orthorhombic Pca2_1 Hf0.5Zr0.5O2 with Y and Ti on 6.25% and 3.12% of the cation sites and compensating V_O on 1.56% of the O sites, stress-free, one quasi-random Zr15Hf14Y2TiO63 cell, single domain, axis 1 the long one and 3 along the polarization as counted from fluorite; DFT (LDA) (remark: not checked against measurements); piezoelectric coefficient d33: -2.5 pm/V; piezoelectric coefficient d31: -0.3 pm/V; piezoelectric coefficient d32: -2.3 pm/V; piezoelectric coefficient d15: -0.7 pm/V; piezoelectric coefficient d24: 10.0 pm/V; thin-film piezoelectric coefficient d33,f along c, substrate-clamped: -3.41 pm/V
Al0.75Sc0.25N (wurtzite), Mg content 4.17% and Zr content 4.17% of cation sites, stress-free, one quasi-random Al32Sc12Zr2Mg2N48 cell, single domain; DFT (PBEsol) (remark: the same calculation in r2SCAN+rVV10 missed its lab check); piezoelectric coefficient d33: 24.7 pm/V; piezoelectric coefficient d31: -9.0 pm/V; piezoelectric coefficient d15: -3.1 pm/V; thin-film piezoelectric coefficient d33,f along c, substrate-clamped: 12.96 pm/V
GaN (wurtzite), Be content 12.5% and Hf content 12.5% of cation sites, stress-free, one quasi-random Ga36Be6Hf6N48 cell, single domain; DFT (PBEsol) (remark: the same calculation in r2SCAN+rVV10 missed its lab check); piezoelectric coefficient d33: 10.1 pm/V; piezoelectric coefficient d31: -4.1 pm/V; piezoelectric coefficient d15: -2.7 pm/V; thin-film piezoelectric coefficient d33,f along c, substrate-clamped: 6.69 pm/V
Gd-doped wurtzite GaN with Gd on 8.33% of cation sites, stress-free, one quasi-random Ga44Gd4N48 cell, single domain; r²SCAN+rVV10 (remark: this method missed its lab check); piezoelectric coefficient d33: 4.5 pm/V; piezoelectric coefficient d31: -2.2 pm/V; piezoelectric coefficient d15: -3.7 pm/V; thin-film piezoelectric coefficient d33,f along c, substrate-clamped: 3.11 pm/V
AlN (wurtzite), Li content 8.33% and Ta content 8.33% of cation sites, stress-free, one quasi-random Al40Li4Ta4N48 cell, single domain; hybrid DFT (HSE06) (remark: the same calculation in r2SCAN+rVV10 missed its lab check); piezoelectric coefficient d33: 13.3 pm/V; piezoelectric coefficient d31: -4.4 pm/V; piezoelectric coefficient d15: -2.3 pm/V; thin-film piezoelectric coefficient d33,f along c, substrate-clamped: 9.27 pm/V
polar orthorhombic (Pca21) ZrO2 with Ca on 6.25% of the cation sites and compensating vacancies on 3.12% of the O sites, stress-free, one quasi-random Zr30Ca2O62 cell, single domain, axis 1 the long one and 3 along the polarization as counted from fluorite; DFT (r2SCAN) (remark: not checked against measurements; the polar phase is strongly distorted); piezoelectric coefficient d33: 1.0 pm/V; piezoelectric coefficient d31: 5.9 pm/V; piezoelectric coefficient d32: -5.4 pm/V; piezoelectric coefficient d15: 3.2 pm/V; piezoelectric coefficient d24: 13.3 pm/V; thin-film piezoelectric coefficient d33,f along c, substrate-clamped: 0.72 pm/V
polar orthorhombic (Pca21) Hf0.5Zr0.5O2 with Y on 6.25% of the cation sites and compensating vacancies on 1.56% of the O sites, stress-free, one quasi-random Hf15Zr15Y2O63 cell, single domain, axis 1 the long one and 3 along the polarization as counted from fluorite; r²SCAN+rVV10 (remark: not checked against measurements); piezoelectric coefficient d33: -2.4 pm/V; piezoelectric coefficient d31: -1.6 pm/V; piezoelectric coefficient d32: -2.7 pm/V; piezoelectric coefficient d15: -2.2 pm/V; piezoelectric coefficient d24: 7.5 pm/V; thin-film piezoelectric coefficient d33,f along c, substrate-clamped: -3.80 pm/V
GaN (wurtzite), Ca content 25% and Hf content 25% of cation sites, stress-free, one quasi-random Ga24Ca12Hf12N48 cell, single domain; hybrid DFT (HSE06) (remark: the same calculation in r2SCAN+rVV10 missed its lab check); piezoelectric coefficient d33: 22.9 pm/V; piezoelectric coefficient d31: -8.7 pm/V; piezoelectric coefficient d15: -3.4 pm/V; thin-film piezoelectric coefficient d33,f along c, substrate-clamped: 11.38 pm/V
polar orthorhombic (Pca21) Hf0.5Zr0.5O2 with Lu on 6.25% of the cation sites and compensating vacancies on 1.56% of the O sites, stress-free, one quasi-random Hf15Zr15Lu2O63 cell, single domain, axis 1 the long one and 3 along the polarization as counted from fluorite; DFT (r2SCAN) (remark: not checked against measurements); piezoelectric coefficient d33: -1.5 pm/V; piezoelectric coefficient d31: -2.8 pm/V; piezoelectric coefficient d32: -2.3 pm/V; piezoelectric coefficient d15: -2.9 pm/V; piezoelectric coefficient d24: 7.6 pm/V; thin-film piezoelectric coefficient d33,f along c, substrate-clamped: -3.06 pm/V
Pca2₁ HfO2 with Zr on 25% of cation sites, the dopants filling neighbouring cation planes one after another along b, stress-free, Hf24Zr8O64 cell, single domain, axis 1 the long one and 3 along the polarization as counted from fluorite; DFT (r2SCAN) (remark: not checked against measurements); piezoelectric coefficient d33: -1.7 pm/V; piezoelectric coefficient d31: -3.6 pm/V; piezoelectric coefficient d32: -2.0 pm/V; piezoelectric coefficient d15: -3.2 pm/V; piezoelectric coefficient d24: 6.9 pm/V; thin-film piezoelectric coefficient d33,f along c, substrate-clamped: -3.32 pm/V
wurtzite Ga0.75Sc0.25N with Y on 12.5% of the cation sites, stress-free, one quasi-random Ga30Sc12Y6N48 cell, single domain; r²SCAN+rVV10 (remark: this method missed its lab check); piezoelectric coefficient d33: 20.9 pm/V; piezoelectric coefficient d31: -8.0 pm/V; piezoelectric coefficient d15: -3.5 pm/V; thin-film piezoelectric coefficient d33,f along c, substrate-clamped: 11.24 pm/V
polar orthorhombic (Pca21) ZrO2 with Mn on 9.38% of the cation sites and compensating vacancies on 4.69% of the O sites, stress-free, one quasi-random Zr29Mn3O61 cell, single domain, axis 1 the long one and 3 along the polarization as counted from fluorite; DFT (PBEsol) (remark: not checked against measurements; a more distorted form of the stress-free polar phase is lower); piezoelectric coefficient d33: -1.2 pm/V; piezoelectric coefficient d31: 1.2 pm/V; piezoelectric coefficient d32: -2.8 pm/V; piezoelectric coefficient d15: 2.7 pm/V; piezoelectric coefficient d24: 15.0 pm/V; thin-film piezoelectric coefficient d33,f along c, substrate-clamped: -1.88 pm/V